DFT results

## antiparallel stack of one upper HfS2 layer and one lower GaS layer with the AbbA AcB stacking pattern, stacking order: bottom → top, anions: uppercase, in-plane lattices: strained to match
optB86b-vdW results
remark: not checked against measurements; sensitive to the choice of valence shells
energy relative to AbbA BaC stacking: 56.88 meV per unit cell
interlayer spacing between the facing atomic planes: 3.597 Å

## an antiparallel bilayer of SnS2 on GaSe midway between AbbA BaC and AbbA CbA stacking, sites lettered from the bottom, anions in capitals, strained to a common lattice
HSE06-D3(BJ) on r2SCAN+rVV10 geometries results
remark: not checked against measurements; sensitive to the layer spacing, which this method didn't relax
energy relative to AbbA BaC stacking: 21.71 meV per unit cell

## an antiparallel bilayer of CdBr2 on InSe midway between AbbA BaC and AbbA CbA stacking, sites lettered from the bottom, anions in capitals, strained to a common lattice
r2SCAN+rVV10 results
remark: not checked against measurements
energy relative to AbbA BaC stacking: 16.18 meV per unit cell
interlayer spacing between the facing atomic planes: 3.303 Å
electrostatic potential step (vacuum above minus below): 59.7 mV

## an antiparallel bilayer of SnS2 on GaS with its upper layer shifted 5/12 of the cell's long diagonal from AbbA AcB stacking, sites lettered from the bottom, anions in capitals, strained to a common lattice, AbbA BaC is at 1/3
r2SCAN+rVV10 results
remark: not checked against measurements
energy relative to AbbA BaC stacking: 8.13 meV per unit cell
interlayer spacing between the facing atomic planes: 3.208 Å
electrostatic potential step (vacuum above minus below): -24.5 mV

## antiparallel bilayer of PtSe2 on GaSe midway between AbbA BaC and AbbA CbA stacking, stacking order: bottom → top, anions: uppercase, in-plane lattices: strained to match
DFT (LDA) results
remark: not checked against measurements
energy relative to AbbA BaC stacking: 14.91 meV per unit cell
interlayer spacing between the facing atomic planes: 3.087 Å
electrostatic potential step (vacuum above minus below): -173.4 mV

## antiparallel bilayer of PtS2 on GaS with its upper layer shifted 1/6 of the cell's long diagonal from AbbA AcB stacking, sites lettered from the bottom, anions in capitals, strained to a common lattice, AbbA BaC is at 1/3
r2SCAN+rVV10 results
remark: not checked against measurements
energy relative to AbbA BaC stacking: 44.95 meV per unit cell
interlayer spacing between the facing atomic planes: 3.485 Å
electrostatic potential step (vacuum above minus below): -76.4 mV

## antiparallel bilayer of CdI2-type PbCl2 on InSe in AbbA AcB stacking, stacking order: bottom → top, anions: uppercase, in-plane lattices: strained to match
HSE06-D3(BJ) on r2SCAN+rVV10 geometries results
remark: not checked against measurements; sensitive to the layer spacing, which this method didn't relax
energy relative to AbbA BaC stacking: 105.31 meV per unit cell

## antiparallel stack of one upper HfSe2 layer and one lower GaSe layer with the AbbA AcB stacking pattern, stacking order: bottom → top, anions: uppercase, in-plane lattices: strained to match
optB86b-vdW results
remark: not checked against measurements; sensitive to the choice of valence shells
energy relative to AbbA BaC stacking: 62.20 meV per unit cell
interlayer spacing between the facing atomic planes: 3.737 Å

## antiparallel bilayer of ZrSe2 on GaSe midway between AbbA BaC and AbbA CbA stacking, stacking order: bottom → top, anions: uppercase, in-plane lattices: strained to match
r2SCAN+rVV10 results
remark: not checked against measurements
energy relative to AbbA BaC stacking: 6.69 meV per unit cell
interlayer spacing between the facing atomic planes: 3.313 Å
electrostatic potential step (vacuum above minus below): -76.9 mV